DFT results

Q: What does r²SCAN give for B4MgTi (Immm)?
A: The E_form is -0.6 eV per atom.

Task: estimate the r²SCAN result for K2GeO2 (P-1).
Answer: Bader volume averaged over K sites 20.6 Å3, Bader volume averaged over Ge sites 24.2 Å3 and Bader volume averaged over O sites 17.0 Å3

Task: estimate the r2SCAN+rVV10 result for C2Cl6S7 (P-1).
Answer: average Bader charge of C 0.30 e, average Bader charge of S 0.04 e and average Bader charge of Cl -0.15 e

Q: What does r2SCAN+U give for KMo2O8Pu (P-3m1)?
A: The opposite-spin valence band edge below the VBM is 3.01 eV and the width of the fully spin-polarized energy window above the CBM is 0.25 eV.

Q: What does r²SCAN give for NbSn4Ta (I4/mcm)?
A: The minimum tantalum–niobium bond distance d_min is 2.85 Å and the minimum niobium–tin bond distance d_min is 2.95 Å.

Task: estimate the r²SCAN result for GaMnMo2N (P4/mmm).
Answer: G-modulus 97.9 GPa, elastic modulus 254 GPa, transverse contraction ratio 0.30, crystallographic density D_x 8.41 g/cc, bulk modulus −V(∂P/∂V) 207 GPa and universal anisotropy factor A_U 0.70

Task: estimate the r²SCAN result for BaCoRuGe2 (I-4m2).
Answer: net spin moment 0.0 μB per atom

Q: What does r²SCAN give for AuPdTa3 (I4mm)?
A: The intensity reflection coefficient at 450 nm is 51 %, the intensity reflection coefficient at 550 nm is 51 %, the intensity reflection coefficient at 633 nm is 52 % and the intensity reflection coefficient at 650 nm is 53 %.

Q: What does r²SCAN give for Ho3NOSe2 (C2/m)?
A: The electron density-of-states effective mass is 1.8 m₀, the effective DOS N_c (T = 300 K) is 6.3e+19 cm^-3, the energy separation to the next conduction band is 0.07 eV, the effective mass of holes is 1.0 m₀, the hole density-of-states effective mass is 2.0 m₀ and the N_v at 300 K is 6.9e+19 cm^-3.

Q: What does r²SCAN give for Ba2MgAg3In4 (P-4m2)?
A: The bulk modulus B_0 is 45 GPa.

Q: What does r2SCAN+rVV10 shifted to the HSE06 gap give for CaMgPSbSr (Cmc21)?
A: The calculated energy difference ΔE (absorption onset minus band gap) is 0.11 eV, the lowest photon energy with direct absorption coefficient α_dir ≥ 10 μm⁻¹ is 2.45 eV, the absorption coefficient at 589 nm from direct transitions is 5.9 per μm and the η_max of an ideal 0.5 μm thick solar cell (direct transitions only) is 26.5 %.

Q: What does r²SCAN give for Ba2Ag4AuZn3 (P-4m2)?
A: The interband ε_2 at 0.5 eV is 48, the interband ε_2 at 0.75 eV is 40, the interband ε_2 at 1 eV is 35, the interband ε_2 at 1.25 eV is 28, the interband ε_2 at 1.5 eV is 19 and the interband ε_2 at 2 eV is 19.

Q: What does r²SCAN give for GaMgPtZr (F-43m)?
A: The average Bader charge of Mg is 1.60 e, the average Bader charge of Zr is 1.54 e, the average Bader charge of Pt is -2.27 e and the average Bader charge of Ga is -0.88 e.

Task: estimate the r²SCAN result for CuH4LiRb2 (Fddd).
Answer: V_zz at the H nucleus 0.51 ×10²¹ V/m², asymmetry parameter of the electric field gradient at H 0.60, absolute value of eQV_zz/h at the hydrogen nucleus 0.035 MHz and highest zero-field quadrupole resonance frequency of the H nuclei 0.032 MHz

Task: estimate the r²SCAN result for Hf6In5Zn (Cmmm).
Answer: intensity reflection coefficient at 450 nm 44 %, intensity reflection coefficient at 550 nm 46 %, intensity reflection coefficient at 633 nm 47 % and intensity reflection coefficient at 650 nm 47 %

Task: estimate the r2SCAN+U result for BrClNp2O2 (P4mm).
Answer: Bader volume averaged over Np sites 19.4 Å3, Bader volume averaged over O sites 12.1 Å3, Bader volume averaged over Br sites 29.6 Å3 and Bader volume averaged over Cl sites 25.9 Å3

Task: estimate the r²SCAN result for Pd7Te3 (C2/m).
Answer: unscreened free-carrier plasma energy ħω_p 3.85 eV, minimum unscreened ħω_p over polarizations 3.07 eV, plasmonic quality factor −ε_1/ε_2 at 633 nm 0.29, solar energy absorption of an opaque layer 38 %, visible light transmittance of a 10 nm film 27 % and width of the hyperbolic frequency range 0.00 eV

Task: estimate the r²SCAN result for MgCm2IrO6 (P21/c).
Answer: net magnetisation 13 μB per formula unit, magnetisation μ_0M 1.26 T and spin polarization ratio at the Fermi level 100 %

Q: What does r2SCAN+rVV10 give for Hg3Tl6SeS2 (C2/m)?
A: The interband ε_2 at 3 eV is 25 and the interband ε_2 at 5 eV is 3.9.

Q: What does r2SCAN+rVV10 give for Cs3Li2NpBr9 (P-3m1)?
A: The net spin moment is 0.0 μB per atom.

Q: What does r2SCAN+rVV10 give for CsLuS3Zn (Cmcm)?
A: The average Bader charge of Cs is 0.83 e, the average Bader charge of Lu is 1.99 e, the average Bader charge of Zn is 0.86 e and the average Bader charge of S is -1.23 e.

Q: What does r²SCAN give for Mg3Ti2Zr2 (Cmmm)?
A: The width of the hyperbolic frequency range is 0.00 eV and the mean interband ε″ (800–2500 nm) is 49.

Q: What does r²SCAN give for Ca3In2Mg (P4/mmm)?
A: The absorption cross section per unit volume of a small sphere in water from 400 to 700 nm is 27 μm²/μm³ and the absorption cross section per unit volume of a small sphere in water from 700 to 1350 nm is 6.6 μm²/μm³.

Task: estimate the r²SCAN result for CuHfZn2 (Cmcm).
Answer: unscreened free-carrier plasma energy ħω_p 4.95 eV, minimum unscreened ħω_p over polarizations 3.38 eV, lowest plasmon frequency 14.67 eV, plasmonic quality factor −ε_1/ε_2 at 633 nm 0.26, solar energy absorption of an opaque layer 41 % and visible light transmittance of a 10 nm film 36 %

Task: estimate the r²SCAN result for Co2FePdSe6 (R3).
Answer: Fe atomic magnetic moment μ(Fe) 2.25 μB

Q: What does HSE give for B4Co3O12Pa (C2)?
A: The maximum absolute local magnetic moment on Co (atomic-sphere integration) is 3.11 μB and the maximum absolute local magnetic moment on O (atomic-sphere integration) is 0.10 μB.

Task: estimate the r2SCAN+rVV10 result for In2ScTe4Y (P2/m).
Answer: plasma frequency 0.83 eV, square root of the mean-square Fermi velocity 3.20 ×10⁵ m/s, ρ·λ 305 ×10⁻¹⁶ Ω m², smallest intraband plasma frequency 0.81 eV, maximum plasma frequency 0.85 eV and ρλ product along the best axis 243 ×10⁻¹⁶ Ω m²

Task: estimate the HSE result for Cu3Fe4O12Yb (Im-3).
Answer: calculated energy band gap 2.0 eV

Q: What does r2SCAN+rVV10 give for C21H48N3NaZn (P1)?
A: The minimum carbon–hydrogen bond distance d_min is 1.09 Å, the minimum carbon–nitrogen bond distance d_min is 1.46 Å, the nearest-neighbour C–C distance is 1.52 Å, the minimum zinc–nitrogen bond distance d_min is 2.04 Å and the minimum sodium–nitrogen bond distance d_min is 2.34 Å.

Q: What does r²SCAN give for In3SnZn (P21/c)?
A: The average volume per atom is 25 Å³ per atom.

Q: What does r2SCAN+rVV10 give for GeKS4Tb (P21)?
A: The energy offset between the first and second valence bands is 0.07 eV.

Task: estimate the r²SCAN result for Cr5LiSe8 (Cm).
Answer: E_form -0.9 eV per atom